DFT results

[r2SCAN] Mn3FeB4 (manganese iron boride) (space group Pm): net magnetic moment μ = 1.03 Bohr magnetons per atom
[r2SCAN] WRhB3 (tungsten rhodium boride) (space group P6_3mc): atomic volume = 9.9 Å³ per atom
[r2SCAN+rVV10] Cs4Cd2Br3Cl5 (space group Pm): net magnetic moment μ = 0.00 Bohr magnetons per atom
[r2SCAN] Sc3NiSi6 (space group Immm), no spin: atomic volume = 16.2 Å³ per atom
[r2SCAN] BeAl2GeO6 (space group P2_1): volumetric mass density = 4.52 g/cm3, energy above the convex hull of competing phases = 11 meV/atom, energy of cohesion = 5.99 eV per atom
[PBE] potassium aurate (space group Cmcm): volumetric mass density = 5.17 g/cm3, energy above the convex hull of competing phases = 35 meV/atom, energy of cohesion = 3.33 eV per atom; vs expt.: KAuO2 (Pmmm): density = 7.06 g/cm³ (X-ray powder diffraction)
[PBEsol] RbEu(CO3)2 (space group R-3): energy to promote an f electron to empty band states (Hubbard-I limit) = 8.6 eV
[r2SCAN+rVV10] iron oxychloride (space group Pmn2_1): net magnetic moment μ = 0.00 Bohr magnetons per atom
[r2SCAN] BaCmF6 (space group C2): volumetric mass density = 6.77 g/cm3, energy above the convex hull of competing phases = 0 meV/atom, energy of cohesion = 5.14 eV per atom
[r2SCAN+rVV10] Tl2SnSe2 (thallium tin selenide) (space group P-3m1): net magnetic moment μ = 0.00 Bohr magnetons per atom
[HSE06] germanium telluride (space group P2_13): calculated minimum vertical gap between the valence and conduction bands = 1.33 eV
[r2SCAN] UPtAs (space group P63mc): site magnetic moment (max.) = 2.58 μB, magnetic polarization J = 0.55 T, spin polarization ratio at the Fermi energy (absolute value) = 81 %, min(E_non-FM) − EFM = 5 meV per magnetic atom
[r2SCAN] Cu11O6 (copper oxide) (space group P-3m1): calculated E_gap = 0.00 eV
[HSE06] Na3CrO4 (sodium chromium oxide) (space group I-42m): bandgap calculated with the HSE06 hybrid functional = 2.27 eV
[HSE06] Ba4In2Ti2O11 (barium indium titanium oxide) (space group Fmm2): calculated minimum vertical gap between the valence and conduction bands = 3.61 eV, volumetric mass density = 6.07 g/cm3
[r2SCAN+rVV10] Tl2AgBSe4 (space group P-1): volumetric mass density = 7.02 g/cm3, energy of cohesion = 3.38 eV per atom
[the learned potential PET-MAD, at its own relaxed structure and not DFT's] AuSn2P2 (gold tin phosphide) (space group C2/m): atomic volume predicted by a machine-learning interatomic potential = 24.33 Å³ per atom, formation energy predicted by a machine-learning potential = 0.088 eV per atom, energy relative to competing phases (MLIP) = 188 meV/atom
[PBE] NaDyPt4 intermetallic (space group F-43m) (remark: 4f moments left out): net magnetic moment μ = 0.00 Bohr magnetons per atom
[r2SCAN] Co3TeSe2 (space group Pmmn), without spin polarization: formation energy per atom = -0.10 eV per atom
[HSE06] rubidium tetrachlorochromate(II) (space group I4/mmm): calculated minimum vertical gap between the valence and conduction bands = 1.95 eV
[r2SCAN] YMnB4 (space group Pbam): net magnetic moment μ = 0.00 Bohr magnetons per atom
[r2SCAN+rVV10] NaWOF2 (space group Pna21): formation energy per atom = -2.05 eV per atom
[r2SCAN linear response, Monte Carlo] Ca2ReTcO6 (space group P21/c), transition: Curie: Curie temperature from linear-response exchange parameters = 683 K
[PBE] MgAl2B6 (magnesium aluminum boride) (space group P6/mmm), without spin polarization: elastic shear modulus = 128 GPa, E = 310 GPa
[r2SCAN] CaNi2RhO6 (space group C2) (remark: the magnetic order is undecided): site magnetic moment (max.) = 0.91 μB, magnetic polarization J = 0.00 T, min(E_non-FM) − EFM = -1 meV per magnetic atom
[PBE] Ca4La3As3 (calcium lanthanum arsenide) (space group P6_3mc): formation energy per atom = -0.84 eV per atom
[r2SCAN+rVV10] Tl2TeBr6 (space group P4/mnc): formation energy per atom = -0.68 eV per atom
[HSE06] cadmium metaborate (space group C2/c): net magnetic moment μ = 0.00 Bohr magnetons per atom
[r2SCAN] La3Pt4In4 intermetallic (space group Pbam): atomic volume = 24.6 Å³ per atom
[r2SCAN] RbInH4 (rubidium indium hydride) (space group I4_1/a): volumetric mass density = 3.04 g/cm3, energy above the convex hull of competing phases = 33 meV/atom, energy of cohesion = 2.21 eV per atom
[r2SCAN+D4] Mo2TeBr5 (space group C2/m), without spin polarization: atomic volume = 27.1 Å³ per atom
[r2SCAN] orthorhombic lutetium manganite: net magnetic moment μ = 0.00 Bohr magnetons per atom